When a neutral Li interstitial in HfSnS4 (space group P-3m1) (24-atom cell, from the pure elements) is calculated with DFT (PBE) (remark: doubtful: it includes the strain energy of another functional's geometry), the formation energy is -1.56 eV.
When neutral interstitial oxygen (O$_\text{i}$) in MgCN$_2$ (space group R$\bar{3}$m) (32-atom supercell, elemental reference states) is calculated with DFT (r2SCAN), the formation energy is 1.61 eV.
We ran DFT (r2SCAN) on a neutral Ta vacancy in TaTiCN (space group P4/mmm) (32-atom cell, from the pure elements) and found that its formation energy is 2.26 eV.
We ran SevenNet-l3i5 (machine-learned potential) on a neutral Fe vacancy in B2 CoFe (space group Pm-3m) (32-atom cell, Co-rich) and found that its formation energy is 1.45 eV.
We ran PET-OMAD-S (machine-learned potential) on a neutral B interstitial in Ti (space group Fm-3m) (27-atom cell, from the pure elements) and found that its formation energy is -0.25 eV.
We ran SevenNet-l3i5 (machine-learned potential) on a neutral copper-on-lithium antisite (Cu$_\text{Li}$) (site 1 of 2) in lithium copper sulfide (Li$_2$CuS$_2$) (space group P$\bar{4}$m2) ((001) biaxial strain ε = -1.5% (indexed on the ordered crystal's axes), 30 atoms per cell, elemental reference states) and found that its formation energy is 1.44 eV.
We ran DFT (r2SCAN) on a neutral copper-on-germanium antisite (Cu$_\text{Ge}$) in copper germanide (Cu$_3$Ge) (space group P$\bar{6}$m2) (36-atom simulation cell, Cu-rich chemical potentials) (remark: doubtful: it includes the strain energy of another functional's geometry) and found that its formation energy is -0.42 eV.
When a neutral As-on-P antisite in GaAlPAs (space group Pmm2) (32-atom cell, from the pure elements) is calculated with DFT (r2SCAN) (remark: doubtful: it includes the strain energy of another functional's geometry), the formation energy is 0.17 eV.
When the neutral indium self-interstitial (In$_\text{i}$) in In$_2$BAs$_3$ (space group P3m1) ((0001) biaxial strain ε = +3% (indexed on the ordered crystal's axes), 24 atoms per cell, elemental reference states) is calculated with DFT (PBE), the formation energy is 1.02 eV.
When a neutral selenium monovacancy (V$_\text{Se}$) (next to 2 Sc and 2 Zr) in ZrSc$_2$As$_2$Se$_2$ (space group Pmmm) (28-atom supercell, elemental reference states) is calculated with DFT (LDA), the formation energy is 2.87 eV.
When a neutral germanium monovacancy (V$_\text{Ge}$) (site 2 of 2) in PbGeC$_2$ (space group P3m1) (32-atom supercell, elemental reference states) is calculated with DFT (r2SCAN) (remark: doubtful: it includes the strain energy of another functional's geometry), the formation energy is 5.87 eV.
We ran SevenNet-l3i5 (machine-learned potential) on a neutral gallium-on-aluminum antisite (Ga$_\text{Al}$) in gallium aluminum arsenide (Ga$_2$AlAs$_3$) (space group P2$_1$) (24-atom supercell, elemental reference states) and found that its formation energy is 0.31 eV.